Simulation summary

Compound & System & Functional & Remark & Result \\
\hline
amorphous Ga-Zn mixed oxide with a molar Ga-to-Zn ratio of 1:5 & O atom (bonded to 1 Ga and 2 Zn; 3.94 Å from the defect) at interstitial H (charge -1; as a hydroxyl; nearest metals Ga at 2.3 Å, Zn at 2.6 Å, Zn at 2.7 Å, Ga at 2.7 Å and Ga at 3.4 Å) & LAK on r2SCAN geometries & such values missed their lab check; a learned potential made the glass; metals trap two of the electrons, and in HSE06 such forms are almost never as stable as charge +1 & ¹⁷O quadrupolar coupling constant C_Q 4.35 MHz \\
amorphous In-Ga-Zn oxide (In:Ga:Zn = 1:3:2) & O atom (bonded to 1 In and 2 Ga; 2.55 Å from the defect) at an O vacancy with one H 2.1 Å away (charge -1; as H on metal; the missing O was bonded to 1 In, 1 Ga and 1 Zn; the metals nearest to the vacant site are Zn at 1.5 Å, Ga at 1.6 Å, In at 2.4 Å, Ga at 3.1 Å and Zn at 3.3 Å) & LAK on r2SCAN geometries & such values missed their lab check; a learned potential made the glass; the structure isn't a minimum in HSE06; metals trap two of the electrons, and in HSE06 such forms are almost never as stable as charge +1 & ¹⁷O quadrupolar coupling constant C_Q 5.18 MHz \\
amorphous In-Zn mixed oxide with a molar In-to-Zn ratio of 5:1 & O atom (bonded to 3 In and 1 Zn; 3.18 Å from the defect) at an O vacancy holding two H (charge 0; as two H on metals; the missing O was bonded to 3 In; nearest metals In at 1.8 Å, In at 2.3 Å, In at 2.4 Å, In at 3.1 Å and In at 3.3 Å) & LAK on r2SCAN geometries & such values missed their lab check; a learned potential made the glass & ¹⁷O quadrupolar coupling constant C_Q 2.08 MHz \\
amorphous In-Zn mixed oxide with a molar In-to-Zn ratio of 1:1 & O atom (bonded to 2 In and 2 Zn; 3.86 Å from the defect) at interstitial H (charge +1; as a hydroxyl; nearest metals Zn at 2.3 Å, Zn at 2.3 Å, Zn at 2.6 Å, In at 2.6 Å and In at 2.8 Å) & r2SCAN & such values missed their lab check; a learned potential made the glass & ¹⁷O quadrupolar coupling constant C_Q -1.93 MHz; quadrupole asymmetry parameter η 0.28 \\
amorphous In-Zn mixed oxide with a molar In-to-Zn ratio of 2:1 & O atom (bonded to 4 In; 2.93 Å from the defect) at an O vacancy holding one H (charge -1; as H on metal; the missing O was bonded to 3 In; nearest metals In at 1.7 Å, In at 2.3 Å, In at 2.5 Å, In at 3.0 Å and In at 3.0 Å) & LAK on r2SCAN geometries & such values missed their lab check; a learned potential made the glass; the structure isn't a minimum in HSE06; it may ionize in a larger cell; metals trap two of the electrons, and in HSE06 such forms are almost never as stable as charge +1 & ¹⁷O quadrupolar coupling constant C_Q -2.67 MHz \\
amorphous In-Ga mixed oxide with a molar In-to-Ga ratio of 2:1 & O atom (bonded to 1 In and 2 Ga at 1.85 to 2.09 Å), quenched sample no. 3, free of defects & r2SCAN with semicore states & such values missed their lab check; a learned potential made the glass & ¹⁷O quadrupolar coupling constant C_Q 6.07 MHz \\
amorphous In-Ga mixed oxide with a molar In-to-Ga ratio of 1:2 & O atom (bonded to 1 In and 2 Ga; 2.84 Å from the defect) at interstitial H (charge +1; as a hydroxyl; nearest metals Ga at 2.4 Å, Ga at 2.5 Å, In at 3.0 Å, Ga at 3.2 Å and Ga at 3.3 Å) & LAK on r2SCAN geometries & such values missed their lab check; a learned potential made the glass; includes a lasting rearrangement of the glass & ¹⁷O quadrupolar coupling constant C_Q 5.13 MHz \\
amorphous Ga-Zn oxide (Ga:Zn = 2:1) & O atom (bonded to 1 Ga and 2 Zn; 3.84 Å from the defect) at interstitial H (charge +1; as a hydroxyl; nearest metals Zn at 2.4 Å, Ga at 2.4 Å, Ga at 2.5 Å, Zn at 2.6 Å and Ga at 2.7 Å) & r2SCAN & such values missed their lab check; a learned potential made the glass & ¹⁷O quadrupolar coupling constant C_Q 4.94 MHz; quadrupole asymmetry parameter η 0.44 \\
amorphous In-Ga-Zn oxide (In:Ga:Zn = 1:1:2) & O atom (neighbours Ga at 1.82 Å (which has 4 O), Zn at 1.93 Å (4 O), Ga at 1.93 Å (4 O); 2.91 Å from the defect) at an O vacancy (charge 0; the missing O was bonded to 2 In and 1 Ga; nearest metals Ga at 1.5 Å, In at 1.7 Å, In at 2.2 Å, Ga at 3.3 Å and Ga at 3.5 Å) & r2SCAN & such values missed their lab check; a learned potential made the glass & ¹⁷O quadrupolar coupling constant C_Q 5.18 MHz; quadrupole asymmetry parameter η 0.71 \\
amorphous indium gallium zinc oxide with an atomic ratio of In:Ga:Zn = 2:1:2 & O atom (bonded to 2 In and 2 Zn; 3.15 Å from the defect) at an O vacancy (charge +2; the missing O was bonded to 3 In; nearest metals In at 2.3 Å, In at 2.4 Å, In at 2.5 Å, Zn at 3.2 Å and In at 3.4 Å) & r2SCAN & such values missed their lab check; a learned potential made the glass; includes a lasting rearrangement of the glass & ¹⁷O quadrupolar coupling constant C_Q 2.20 MHz; quadrupole asymmetry parameter η 0.32 \\
amorphous In-Ga mixed oxide with a molar In-to-Ga ratio of 1:5 & O atom (bonded to 1 In and 2 Ga at 1.88 to 2.08 Å), quenched sample no. 8, free of defects & LAK on r2SCAN geometries & such values missed their lab check; a learned potential made the glass & ¹⁷O quadrupolar coupling constant C_Q 5.85 MHz \\
amorphous Ga-Zn oxide (Ga:Zn = 1:2) & O atom (bonded to 1 Ga and 3 Zn; 3.02 Å from the defect) at an O vacancy holding one H (charge +1; as H on metal; the missing O was bonded to 1 Ga and 2 Zn; nearest metals Ga at 1.8 Å, Zn at 1.9 Å, Zn at 2.6 Å, Zn at 3.4 Å and Ga at 3.4 Å) & HSE06 on r2SCAN geometries & such values missed their lab check; a learned potential made the glass; the sign means little, as η is near 1 & ¹⁷O quadrupolar coupling constant C_Q 2.40 MHz \\
amorphous indium gallium zinc oxide with an atomic ratio of In:Ga:Zn = 3:1:1 & O atom (bonded to 2 In and 1 Zn; 3.73 Å from the defect) at an O vacancy (charge 0; the missing O was bonded to 1 In and 2 Ga; nearest metals In at 1.4 Å, Ga at 1.8 Å, Ga at 2.3 Å, In at 3.5 Å and In at 3.5 Å) & r2SCAN & such values missed their lab check; a learned potential made the glass; it may ionize in a larger cell & ¹⁷O quadrupolar coupling constant C_Q 5.31 MHz; quadrupole asymmetry parameter η 0.09 \\
amorphous In-Ga mixed oxide with a molar In-to-Ga ratio of 3:1 & O atom (bonded to 4 In; 3.71 Å from the defect) at an O vacancy (charge 0; the missing O was bonded to 3 In and 1 Ga; nearest metals In at 1.5 Å, In at 2.4 Å, Ga at 2.5 Å, In at 2.6 Å and In at 2.8 Å) & HSE06 on r2SCAN geometries & such values missed their lab check; a learned potential made the glass; it may ionize in a larger cell; includes a lasting rearrangement of the glass; the sign means little, as η is near 1 & ¹⁷O quadrupolar coupling constant C_Q 2.13 MHz \\
amorphous indium gallium zinc oxide with an atomic ratio of In:Ga:Zn = 1:2:1 & O atom (neighbours Ga at 1.88 Å (which has 4 O), Ga at 1.99 Å (4 O), Zn at 2.11 Å (4 O), Ga at 2.12 Å (4 O); 3.59 Å from the defect) at interstitial H (charge -1; as H on metal; nearest metals Ga at 1.6 Å, In at 2.1 Å, Zn at 2.9 Å, Zn at 3.4 Å and Zn at 3.4 Å) & HSE06 on r2SCAN geometries & such values missed their lab check; a learned potential made the glass; usually not the lowest form at this charge; includes a lasting rearrangement of the glass & ¹⁷O quadrupolar coupling constant C_Q 2.68 MHz; quadrupole asymmetry parameter η 0.59 \\
amorphous In-Zn mixed oxide with a molar In-to-Zn ratio of 1:5 & O atom (bonded to 4 Zn at 1.92 to 2.11 Å) (the lower in coupling of 2 such), quenched sample no. 6, free of defects & LAK on r2SCAN geometries & such values missed their lab check; a learned potential made the glass; the sign means little, as η is near 1 & ¹⁷O quadrupolar coupling constant C_Q 2.19 MHz \\
amorphous indium gallium zinc oxide with an atomic ratio of In:Ga:Zn = 1:4:1 & O atom (bonded to 2 Ga and 1 Zn; 3.03 Å from the defect) at interstitial H (charge +1; as a hydroxyl; nearest metals Ga at 2.3 Å, Ga at 2.4 Å, Zn at 2.5 Å, Zn at 2.6 Å and Ga at 3.1 Å) & HSE06 on r2SCAN geometries & such values missed their lab check; a learned potential made the glass; the sign means little, as η is near 1 & ¹⁷O quadrupolar coupling constant C_Q -5.10 MHz \\
amorphous indium gallium zinc oxide with an atomic ratio of In:Ga:Zn = 2:3:1 & O atom (bonded to 2 Ga and 1 Zn; 2.46 Å from the defect) at interstitial H (charge -1; as H on metal; nearest metals Zn at 1.6 Å, Ga at 1.7 Å, Ga at 3.2 Å, Ga at 3.5 Å and Zn at 3.6 Å) & LAK on r2SCAN geometries & such values missed their lab check; a learned potential made the glass; usually not the lowest form at this charge & ¹⁷O quadrupolar coupling constant C_Q 5.68 MHz \\
amorphous indium gallium zinc oxide with an atomic ratio of In:Ga:Zn = 3:2:1 & O atom (bonded to 3 In and 1 Ga; 3.56 Å from the defect) at an O vacancy holding two H (charge +2; as one H on metal and a hydroxyl; the missing O was bonded to 3 In and 1 Ga; nearest metals In at 2.1 Å, In at 2.2 Å, Ga at 2.4 Å, In at 2.4 Å and Ga at 3.7 Å) & HSE06 on r2SCAN geometries & such values missed their lab check; a learned potential made the glass & ¹⁷O quadrupolar coupling constant C_Q 4.82 MHz \\
amorphous Ga-Zn mixed oxide with a molar Ga-to-Zn ratio of 5:1 & O atom (bonded to 1 Ga and 2 Zn; 3.57 Å from the defect) at an O vacancy (charge +2; the missing O was bonded to 2 Ga and 1 Zn; nearest metals Ga at 2.0 Å, Ga at 2.1 Å, Zn at 2.5 Å, Ga at 3.6 Å and Zn at 3.7 Å) & r2SCAN & such values missed their lab check; a learned potential made the glass & ¹⁷O quadrupolar coupling constant C_Q 5.12 MHz; quadrupole asymmetry parameter η 0.40 \\
amorphous In-Zn mixed oxide with a molar In-to-Zn ratio of 1:2 & O atom (bonded to 4 In; 3.97 Å from the defect) at an O vacancy holding one H (charge +1; as H on metal; the missing O was bonded to 2 In and 2 Zn; nearest metals Zn at 1.9 Å, In at 2.0 Å, Zn at 2.3 Å, In at 2.4 Å and Zn at 3.3 Å) & HSE06 on r2SCAN geometries & such values missed their lab check; a learned potential made the glass & ¹⁷O quadrupolar coupling constant C_Q 3.57 MHz \\
amorphous Ga-Zn mixed oxide with a molar Ga-to-Zn ratio of 1:1 & O atom (bonded to 2 Ga and 1 Zn; 3.71 Å from the defect) at interstitial H (charge +1; as a hydroxyl; nearest metals Zn at 2.2 Å, Ga at 2.3 Å, Zn at 2.4 Å, Zn at 2.6 Å and Ga at 2.6 Å) & LAK on r2SCAN geometries & such values missed their lab check; a learned potential made the glass & ¹⁷O quadrupolar coupling constant C_Q 4.11 MHz \\
amorphous indium gallium zinc oxide with an atomic ratio of In:Ga:Zn = 1:3:6 & O atom (bonded to 1 In and 3 Zn; 3.79 Å from the defect) at interstitial H (charge -1; as H on metal; nearest metals Zn at 1.6 Å, Zn at 1.8 Å, Zn at 2.6 Å, Ga at 2.9 Å and Ga at 3.4 Å) & LAK on r2SCAN geometries & such values missed their lab check; a learned potential made the glass; usually not the lowest form at this charge; includes a lasting rearrangement of the glass & ¹⁷O quadrupolar coupling constant C_Q -2.70 MHz \\
amorphous indium gallium zinc oxide with an atomic ratio of In:Ga:Zn = 10:1:1 & O atom (bonded to 3 In and 1 Zn; 3.50 Å from the defect) at interstitial H (charge -1; as H on metal; nearest metals In at 1.8 Å, In at 2.8 Å, Zn at 2.9 Å, Ga at 3.2 Å and In at 3.2 Å) & r2SCAN & such values missed their lab check; a learned potential made the glass; usually not the lowest form at this charge; includes a lasting rearrangement of the glass & ¹⁷O quadrupolar coupling constant C_Q 2.51 MHz; quadrupole asymmetry parameter η 0.61 \\